At the HSE06 + SOC level, hole transport in hexagonal bismuth phosphate (P3121) shows a highest power factor over relaxation time (300 K) of 12 ×10¹⁰ W/(m K² s), a highest power factor over relaxation time (600 K) of 18 ×10¹⁰ W/(m K² s) and a highest power factor over relaxation time (900 K) of 23 ×10¹⁰ W/(m K² s).
At the r2SCAN + SOC level, hole transport in AgAsIn2Te2 (I-4m2) (remark: The undoped crystal's own electrons and holes change the coefficient by 10 μV/K or more up to 10¹⁹ per cm³ at 300 K, up to 10¹⁹ at 600 K and up to 10²⁰ at 900 K, and the second set's often at heavier doping and lower temperature too. Those values, of which some even have their sign reversed, hang on the gap, and on giving electrons and holes the same relaxation time. r2SCAN usually makes a gap too narrow. HSE06 gives these bands a gap of 0.34 eV) shows a highest power factor over relaxation time (300 K) of 10 ×10¹⁰ W/(m K² s), a highest power factor over relaxation time (600 K) of 30 ×10¹⁰ W/(m K² s) and a highest power factor over relaxation time (900 K) of 49 ×10¹⁰ W/(m K² s).
At the r2SCAN + SOC level, hole transport in Mo3S2Se4 (P3m1) (remark: The undoped crystal's own electrons and holes change the coefficient by 10 μV/K or more up to 10¹⁸ per cm³ at 600 K and up to 10¹⁹ at 900 K, and the second set's often at heavier doping and lower temperature too. Those values, of which some even have their sign reversed, hang on the gap, and on giving electrons and holes the same relaxation time. r2SCAN usually makes a gap too narrow. HSE06 gives these bands a gap of 0.83 eV) shows a highest power factor over relaxation time (300 K) of 6.2 ×10¹⁰ W/(m K² s), a highest power factor over relaxation time (600 K) of 19 ×10¹⁰ W/(m K² s) and a highest power factor over relaxation time (900 K) of 35 ×10¹⁰ W/(m K² s).
At the HSE06 + SOC level, hole transport in hexagonal germanium selenide shows a highest power factor over relaxation time (300 K) of 4.4 ×10¹⁰ W/(m K² s), a highest power factor over relaxation time (600 K) of 11 ×10¹⁰ W/(m K² s) and a highest power factor over relaxation time (900 K) of 18 ×10¹⁰ W/(m K² s).
At the HSE06 + SOC level, electron carriers in BCuS2 (P21) shows a highest power factor over relaxation time (300 K) of 15 ×10¹⁰ W/(m K² s), a highest power factor over relaxation time (600 K) of 31 ×10¹⁰ W/(m K² s) and a highest power factor over relaxation time (900 K) of 44 ×10¹⁰ W/(m K² s).
According to HSE06 + SOC, electrons in Cs2AgSbCl6 double perovskite (Fm-3m) has a highest power factor over relaxation time (300 K) of 10 ×10¹⁰ W/(m K² s), a highest power factor over relaxation time (600 K) of 27 ×10¹⁰ W/(m K² s) and a highest power factor over relaxation time (900 K) of 45 ×10¹⁰ W/(m K² s).
According to HSE06 + SOC, holes in CoP3 (Im-3) has a highest power factor over relaxation time (300 K) of 1.6 ×10¹⁰ W/(m K² s), a highest power factor over relaxation time (600 K) of 4.3 ×10¹⁰ W/(m K² s) and a highest power factor over relaxation time (900 K) of 7.3 ×10¹⁰ W/(m K² s).
According to HSE06 + SOC, electron carriers in AuBaSe2TeY (Cmcm) has a highest power factor over relaxation time (300 K) of 6.7 ×10¹⁰ W/(m K² s), a highest power factor over relaxation time (600 K) of 17 ×10¹⁰ W/(m K² s) and a highest power factor over relaxation time (900 K) of 28 ×10¹⁰ W/(m K² s).